{"formula": "4H-SiC", "sg": "P63mc", "case": "Zn on Si's site, 4H polytype, hexagonal (h) Si site, neutral, 2 unpaired electrons, averaged over directions", "xc": "HSE06 (partly with r²SCAN force constants) + T-matrix and Boltzmann transport", "remark": "the same calculation in r2SCAN missed its lab check; leaves out scattering by the defect's spin or reorientation; rough, as its electronic state depends on the k-points", "κ_lat(300 K) at a defect concentration of 1×10¹⁷ cm⁻³ [W/mK]": 467, "kL (300 K, defect conc. 1e18 cm⁻³) [W/mK]": 436, "kL (300 K, defect conc. 1e19 cm⁻³) [W/mK]": 331, "lattice thermal conductivity at 300 K for a defect concentration of 1 × 10²⁰ cm⁻³ [W/mK]": 169}
{"formula": "wurtzite zinc(II) oxide", "sg": "P6_3mc, #186", "case": "H-for-O substitution, direction-averaged, q = +1, n_def = 1e20 cm⁻³, carrier-phonon scattering not included", "xc": "HSE06 (partly with r²SCAN force constants) + T-matrix and Boltzmann transport", "remark": "the same calculation in r2SCAN missed its lab check on dopants that give free carriers; rough, as an atom is too loosely held to be harmonic", "LTC at 300 K with the defect modelled solely by its mass difference ΔM [W/mK]": 53.7}
{"formula": "diamond-cubic germanium", "sg": "Fd-3m, #227", "case": "substitutional N impurity, q = -1, defect density 1×10²⁰ cm⁻³, without phonon-carrier scattering", "xc": "HSE06 (partly with r²SCAN force constants) + T-matrix and Boltzmann transport", "remark": "the same calculation in r2SCAN missed its lab check on dopants that give free carriers; from a small supercell, whose images affect the defect strongly; the force constants are rough", "lattice thermal conductivity κL at 300 K for a boundary mean free path of 20 nm [W/mK]": 7.37, "lattice thermal conductivity κL at 300 K for a boundary mean free path of 100 nm [W/mK]": 14.8, "lattice thermal conductivity κL at 300 K for a boundary mean free path of 1000 nm [W/mK]": 25.5}
{"formula": "wurtzite InN", "sg": "P63mc", "case": "Sn on In's site, charge +1, no free-carrier scattering, averaged over directions", "xc": "r²SCAN + T-matrix and Boltzmann transport", "remark": "this method missed its lab check on dopants that give free carriers; the defect's scattering is probably a little low", "κ_lat(300 K) at a defect concentration of 1×10¹⁷ cm⁻³ [W/mK]": 118, "kL (300 K, defect conc. 1e18 cm⁻³) [W/mK]": 117, "kL (300 K, defect conc. 1e19 cm⁻³) [W/mK]": 115, "lattice thermal conductivity at 300 K for a defect concentration of 1 × 10²⁰ cm⁻³ [W/mK]": 97.4, "lattice thermal conductivity at 300 K for a defect concentration of 1 × 10²¹ cm⁻³ [W/mK]": 54.6}
{"formula": "BN", "sg": "F-43m", "case": "interstitial Ni, charge +2, 2 unpaired electrons, no free-carrier scattering", "xc": "PBEsol (partly with r²SCAN force constants) + T-matrix and Boltzmann transport", "remark": "the same calculation in r2SCAN missed its lab check on dopants that give free carriers; the defect's scattering is probably a little low; leaves out scattering by the defect's spin or reorientation; rough, as it's largely extrapolated to long waves; rough, as a distortion around the defect is nearly unstable", "lattice thermal conductivity at 300 K for a defect concentration of 1 × 10²¹ cm⁻³ [W/mK]": 72.6}
{"formula": "periclase (magnesia)", "case": "Sr-for-Mg substitution, neutral charge state", "xc": "r²SCAN + T-matrix and Boltzmann transport", "remark": "this method missed its lab check", "κ_lat(300 K) at a defect concentration of 1×10¹⁷ cm⁻³ [W/mK]": 53.7, "kL (300 K, defect conc. 1e18 cm⁻³) [W/mK]": 53.4, "kL (300 K, defect conc. 1e19 cm⁻³) [W/mK]": 50.9, "lattice thermal conductivity at 300 K for a defect concentration of 1 × 10²⁰ cm⁻³ [W/mK]": 39.3, "lattice thermal conductivity at 300 K for a defect concentration of 1 × 10²¹ cm⁻³ [W/mK]": 18.9}
{"formula": "zinc-blende Ge0.5Si0.5", "sg": "F-43m, #216", "case": "Mn-for-Si substitution, ordered structure, neutral charge state, 3 unpaired electrons", "xc": "HSE06 (partly with r²SCAN force constants) + T-matrix and Boltzmann transport", "remark": "the same calculation in r2SCAN missed its lab check; leaves out scattering by the defect's spin or reorientation; rough, as its electronic state depends on the k-points; the real, disordered material conducts heat much less well", "κ_lat(300 K) at a defect concentration of 1×10¹⁷ cm⁻³ [W/mK]": 130, "kL (300 K, defect conc. 1e18 cm⁻³) [W/mK]": 113, "kL (300 K, defect conc. 1e19 cm⁻³) [W/mK]": 75.0, "lattice thermal conductivity at 300 K for a defect concentration of 1 × 10²⁰ cm⁻³ [W/mK]": 30.8}
{"formula": "wurtzite aluminum nitride", "sg": "P6_3mc, #186", "case": "vanadium-for-Al substitution, charge state +2, free-carrier scattering neglected, directionally averaged", "xc": "r²SCAN + T-matrix and Boltzmann transport", "remark": "this method missed its lab check on dopants that give free carriers; the defect's scattering is probably a little low", "κ_lat(300 K) at a defect concentration of 1×10¹⁷ cm⁻³ [W/mK]": 344, "kL (300 K, defect conc. 1e18 cm⁻³) [W/mK]": 342, "kL (300 K, defect conc. 1e19 cm⁻³) [W/mK]": 319, "lattice thermal conductivity at 300 K for a defect concentration of 1 × 10²⁰ cm⁻³ [W/mK]": 213, "lattice thermal conductivity at 300 K for a defect concentration of 1 × 10²¹ cm⁻³ [W/mK]": 87.4}